compound  case  method  Ge 4s weight in the hole orbital created by vertical ionization [%]  N 2p weight in the hole orbital created by vertical ionization [%]  Ge 4p weight in the hole orbital created by vertical ionization [%]  F 2p weight in the hole orbital created by vertical ionization [%]  portion of the vertically ionised orbital falling outside the shells occupied in the free atoms [%]  root-mean-square radius of the orbital emptied on vertical ionisation [angstrom]
gaseous GeF2(NH2)  name: amidodifluorogermanium  ωB97M-V//ωB97X-D3(BJ)  30  25  23  16  5  1.7